Formula  Symmetry  System  Theory  Remark  Result
gaseous TeH(hmds)  -  name: (bis(trimethylsilyl)amido)hydridotellurium  r²SCAN-D4//ωB97X-D3(BJ)  not checked against measurements  vertical IP 7.81 eV; first adiabatic ionization energy 7.03 eV; adiabatic EA 1.20 eV; VDE of the anion 2.36 eV
bilayer of GaSe-type GaInS2 (S-In-Ga-S from the bottom) on GaSe-type GaInS2 (S-Ga-In-S from the bottom) midway between AbbA BaaB and AbbA CbbC stacking  -  atomic planes listed from the bottom, A/B/C for anions and a/b/c for cations  LDA  not checked against measurements  relative stacking energy (reference: AbbA BaaB) 16.34 meV per unit cell; distance from the top atomic plane of the lower layer to the bottom atomic plane of the upper layer 3.026 Å
bare (111)B face of GaAs reconstructed with 2×2 periodicity  -  reaction H2O(g) → OH* + H* (dissociative adsorption) at two atoms of one trimer (bare As and bare As), A = 1.66 nm² per surface cell  RPBE//r²SCAN+rVV10  not checked against measurements  adsorption energy before reaction, E(adsorbed) − E(separated) 0.07 eV
transition state of the gas-phase oxidative addition Rh(hfac)(CO)2 + HCl → RhH(hfac)Cl(CO)2  -  singlet path; hfac: hexafluoroacetylacetonate  ωB97X-D3(BJ)  -  absolute value of the imaginary frequency 783 cm^-1; q_Hirshfeld (first reactant fragment) 0.12 e
the reaction N2H4* → 2 NH2* on Mo(110) precovered with 2.9 (CH3)3CN per nm²  -  1.75 nm² cell  RPBE//rev-vdW-DF2  not checked against measurements  reaction energy with each species adsorbed separately -2.80 eV
near-interface V_O–N defect in the a-SiO2/β-Ga2O3(-201) stack  -  interface 1, 1.0 Å deep in β-Ga2O3  r²SCAN  one site in one model; the passivant doesn't stay bonded at the defect; includes a wider rearrangement of the stack; not checked against measurements  binding energy (positive if bound) relative to a free N atom (Fermi level at the VBM of β-Ga2O3) 4.95 eV
amorphous TiSi2O6  -  reaction Si-O + H2O → Si-OH + H-O of one molecule with one Si-O bond, at one 1.61 Å bond picked as typical, with the attacked Si bonded to 4 O, and the leaving O to 2 Si at an angle of 134° to the bond, at the transition state  r²SCAN+rVV10  a learned potential made the glass; other bonds change too; the attacked bond doesn't fully break  Si(attacked)–O(leaving) distance 1.81 Å; distance from the molecule-derived O to the attacked Si site 2.05 Å; distance d(O–H) between the molecule's O and the H being transferred 2.01 Å; distance of the transferred hydrogen atom from the leaving oxygen atom 1.00 Å
the aqueous cleavage of the Zr-N bond of ZrF3-NH2 (a cluster model of the oxidised surface of a nitride of Zr) by water  -  3 further explicit waters, in pure water, hydrolysis  ωB97M-V/C-PCM//B3LYP-D4  this method missed its lab check; the change with temperature is unreliable; the metal has fewer neighbors than in many solids, so may react far more easily than its film; the metal may hold too few waters; ωB97M-V's barriers on metals are below measured ones  log10 k (Eyring, per bond, k in s⁻¹, 80 °C, pure water) 5.4; log10 k (Eyring, per bond, k in s⁻¹, 160 °C, pure water) 6.7
m-phase ZrO2(010) film between TiN(001) contacts  -  Ti atom (bonded to 5 N at 2.08 to 2.14 Å and 1 O at 2.09 Å; bonded to the added O; 2.1 Å into the electrode from the electrode's outer plane) at O on N's site (in the electrode's outer plane) in a stack  r²SCAN ΔSCF  atoms' shifts narrowly missed their lab check; one small model of the interface; the stack has a lower, rebuilt form; the stack's own moments are left out  E_B(Ti 2p, with defect) − E_B(Ti 2p, same atom without defect) 0.12 eV
superlattice of alternating (001) layers of perovskite BaTiO3 and BaZrO3  -  2 and 2 cation planes in turn, stress-free, space group Pnc2, pseudocubic axes a ≤ b, single domain at 0 K and fixed strain  LDA  the same calculation in r2SCAN+rVV10 missed its lab check; the cell is polar, so this may be a frozen ferroelectric's response  finite-field dielectric constant along the stacking direction between ±1 MV/cm 55.2; electric-field-induced polarisation along the stacking direction at 1 MV/cm 4.80 μC/cm²; dielectric energy density under a field of 1 MV/cm applied normal to the layers 2.37 J/cm³
OH-terminated α-cristobalite SiO2(101), 4.9 single SiOH/nm²  -  reaction O-Mn(C5H5)* + NH3 → O-Mn(NH2)* + CpH (co-reactant's ligand exchange; following O-H* + MnCp2 → O-Mn(C5H5)* + CpH; the grafted Mn is bonded to one O and one OH of the surface), A = 1.63 nm² per surface cell  transition-state theory on HSE06-D3(BJ)//r²SCAN+rVV10  r2SCAN+rVV10 missed its lab check on barriers; the products lie above the transition state; the reference surface isn't in its lowest form  log10 k (s⁻¹) for barrier crossing from the adsorbed state, 400 °C 3.0
ordered AlSb0.75As0.25  No. 215  Sn_{Al}, chemically ordered alloy  HSE  a further charge may be stable; this method missed its lab check  upper limit of the stable charge-state range 1 e; lower limit of the stable charge states 0.00 e
reaction Co(iPr-amd)2* → Co(iPr-amd)* + iPr-amd* on Co/Si-terminated CoSi2(110)  -  iPr-amd: N,N'-diisopropylacetamidinate  optB88-vdW//rev-vdW-DF2  this method puts whole depositions too far uphill  reaction energy with each species adsorbed separately -2.94 eV
layered hexagonal (held flat) ZnO with Li on 8.33% of the cation sites and compensating vacancies on 4.17% of the O sites  -  stress-free, one quasi-random Zn44Li4O46 cell  HSE06 on r²SCAN+rVV10 geometries  not checked against measurements  energy referenced to the wurtzite polymorph 102.8 meV per formula unit
BCl3 adsorbed on fluorinated α-Al2O3(0001), with 5.1 terminal F and 5.1 bridging F per nm²  -  coverage 0.73 per nm², reacted: split into BCl2 (on F) and Cl (on Al), 1 B-Cl bond opened  r²SCAN+rVV10  not checked against measurements; other products may be lower  reactive adsorption energy relative to the gas-phase molecule (negative = exothermic) -0.96 eV
o-hafnium oxide  No. 29  nearest-neighbor F_{O}–F_{O} pair, charge -1, spin 1/2, on the O site with 3 Hf at a mean 2.10 Å and the O site with 4 Hf at a mean 2.18 Å, about C1 symmetry, nucleus: Hf with 6 O at 2.07 to 2.42 Å, with the most spin  HSE  hardly checked against measurements for such a metal; this charge is never the stable one; the electron may be partly the host's own; the orbital term is left out, and may be large; the isotropic part lacks core polarization  isotropic component of the ¹⁷⁷Hf hyperfine tensor -4.00 MHz; axial part (A∥ − A_iso)/2 of the ¹⁷⁷Hf hyperfine tensor 4.26 MHz
the Si vacancy on Pd-terminated Fe2P-type Pd2Si(11-20)  -  ideal cut, lowest-energy termination  r²SCAN  not checked against measurements; its lowest form is Pd vacancy plus Pd on Si's site; a lower path may exist; this ideal face wouldn't be stable in equilibrium; the crystal distorts easily, so it may depend on the cell  imaginary frequency of the transition state across [001] (absolute value) 2.6 THz
a-In–Ga–Zn–O with cation ratio In:Ga:Zn = 3:2:1  -  O atom (bonded to 1 In and 2 Ga; to 2 In and 2 Ga without the defect; 2.53 Å from the defect) at interstitial H (charge -1; as H on metal; nearest metals In at 1.8 Å, In at 1.9 Å, Ga at 2.9 Å, Ga at 3.0 Å and Ga at 3.1 Å)  LAK on r²SCAN geometries  such values missed their lab check; a learned potential made the glass; usually not the lowest form at this charge; includes a lasting rearrangement of the glass  ¹⁷O quadrupole coupling C_Q (eQV_zz/h) 4.28 MHz
fluorinated ZnO(10-10) (wurtzite) with F at 11.9 per nm²  -  O atom (bonded to C, and to 2 Zn of the surface) of intact adsorbed acetic acid, adsorbed at a surface density of 0.75 × 10¹⁴ per cm²  PBEsol ΔSCF on r²SCAN+rVV10 geometries  not checked against measurements; the surface is metastable, as it has a lower form  ΔBE(O 1s) vs. O bonded to C in AcOH(g) 0.42 eV
β-Si3N4(0001) with 6.0 NH2/nm² and 6.0 NH/nm²  -  band of the symmetric N-H stretch of NH2 bonded to Hf (the lower in wavenumber of 2 such; one mode per cell) at the reacting site before the step N-HfCl(NH2)2* + NH3 → N-Hf(NH2)3* + HCl (earlier: HfCl4 binds at N-H and loses Cl as HCl, then NH3 replaces the grafted group's Cl with NH2, releasing HCl (twice)), in-plane cell area of 1.5 nm²  r²SCAN+rVV10  -  mean bond distance of the stretching bonds 1.019 Å; bond-parallel Cartesian force constant k_∥ between the two bonded atoms 39.6 eV/Å²
freestanding Hf0.5Zr0.5O2 membrane with (010) faces and 6 cation layers, derived from the polar oIII polymorph (Pca2_1)  -  polarization along c, alternating Hf/Zr cation planes, 27 Å² surface cell with 2 O added per face in a peroxo configuration  r²SCAN on r²SCAN+rVV10 geometries  not checked against measurements; the bare film is only metastable  ΔE_rxn for bare film + O2 → surface peroxide, per O added (negative if exothermic) 0.148 eV
anatase titanium dioxide  -  nearest-neighbor N_{O}–F_{O} pair, charge +1, spin 1/2, about Cs symmetry, nucleus: F with 3 Ti at 2.05 to 2.26 Å, part of the defect, 2.54 Å from the atom with the most spin  HSE  this charge is never the stable one  Voronoi spin population of the atom 0.002 electrons; PAW-sphere p spin population of the atom 0.002 electrons
the gas-phase silylation SiH2I2 + Si2Cl6 → SiHI2SiCl3 + SiHCl3  -  -  transition-state theory with Eckart tunneling on ωB97M-V//ωB97X-D3(BJ)  not checked against measurements  log10 of the high-pressure-limit rate constant (cm³ molecule⁻¹ s⁻¹) at 100 °C -53.9; log10 of the high-pressure-limit rate constant (cm³ molecule⁻¹ s⁻¹) at 200 °C -45.8; log10 of the high-pressure-limit rate constant (cm³ molecule⁻¹ s⁻¹) at 300 °C -40.6; log10 of the high-pressure-limit rate constant (cm³ molecule⁻¹ s⁻¹) at 400 °C -36.9
rhombohedral Bi2Te3  R-3m  interstitial Ni  HSE  -  nearest-neighbour distance d_NN of Ni (neighbour: Te), charge +2 2.55 Å; nearest-neighbour distance d_NN of Ni (neighbour: Te), charge +1 2.55 Å